First-principles data

*Al(CH3CH(CH2)CH3)3Cl → *Al(CH3CH(CH2)CH3)3 + *Cl on CoAl(110) (Al/Co termination) by r2SCAN+rVV10//rev-vdW-DF2 (remark: this method puts whole depositions too far uphill; the slab's lower magnetic state isn't used) -> reaction energy (each species adsorbed separately) -0.71 eV
amorphous InGaZnO4 (cooled at 270 K/ps), Zn atom (neighbours O at 1.98, 2.07, 2.12 and 2.17 Å; H at 1.73 Å; nearest metal Zn at 2.78 Å; 1.73 Å from the defect) at interstitial H (charge -1; as H on metal; nearest metals Zn at 1.7 Å, In at 1.9 Å, Zn at 2.6 Å, Ga at 2.8 Å and Ga at 3.0 Å) by LAK ΔSCF on r2SCAN geometries (remark: not checked against measurements; a learned potential made the glass; usually not the lowest form at this charge; without the cell's charged background, about 0.2 eV higher per unit of positive charge) -> core-level Zn 2p binding-energy shift (relative to its element's mean in the defect-free film) 0.25 eV
an isolated pair of neutral O and Ca atoms, lowest electronic state found, spin-unrestricted by scalar-relativistic r2SCAN -> net number of unpaired spins (1.1 Å apart) 0.00, net number of unpaired spins (1.2 Å apart) 0.00, net number of unpaired spins (1.3 Å apart) 0.00, net number of unpaired spins (1.4 Å apart) 0.00, net number of unpaired spins (1.5 Å apart) 0.00
bare Ir(111), reaction MoOCl4 → MoOCl3* + Cl*, 1.02 nm² cell by optB88-vdW//r2SCAN+rVV10 (remark: r2SCAN+rVV10 missed its lab check on barriers; a lower, reacted state exists; other bonds change too; the adsorbed molecule has a nearly broken bond) -> activation barrier (from the adsorbed state) 0.15 eV
elementary step CH3NH2* + * → CH3* + NH2* on Mo(110) by r2SCAN+rVV10//rev-vdW-DF2 (remark: the same calculation in rev-vdW-DF2 missed its lab check; a lower path, on which other bonds change too, may exist; probably too high; only an estimate, as no saddle converged) -> activation barrier from the adsorbed reactant 1.45 eV, energy of the transition state relative to the gas-phase reactant 0.06 eV
amorphous 3:1:1 indium-gallium-zinc oxide, O atom (bonded to 4 In; 3.81 Å from the defect) at an O vacancy (charge +2; the missing O was bonded to 2 In, 1 Ga and 1 Zn; nearest metals Zn at 2.1 Å, In at 2.4 Å, Ga at 2.5 Å, In at 2.7 Å and Zn at 3.3 Å) by LAK on r2SCAN geometries (remark: such values missed their lab check; a learned potential made the glass; includes a lasting rearrangement of the glass) -> quadrupole coupling C_Q of ¹⁷O -2.01 MHz
β-Si3N4 (P63/m), Ge on Si's site next to O on N's site, charge -1, on the N site with 3 Si at 1.73 Å, atom: O with 2 Si at 1.63 to 1.64 Å, part of the defect by r2SCAN ΔSCF (remark: such values missed their lab check) -> core-level O 1s binding-energy shift (relative to O on N's site at charge +1) -2.95 eV, initial-state part of the O 1s shift (relative to O on N's site at charge +1) -3.30 eV, final-state (screening) part of the O 1s shift (relative to O on N's site at charge +1) 0.35 eV
gaseous Ru(allyl)Br, name: (allyl)bromoruthenium by ωB97M-V//ωB97X-D3(BJ) -> Ru 4d share of the extra electron's orbital in the relaxed anion 98 %, root-mean-square radius of the extra electron's orbital in the relaxed anion 1.1 Å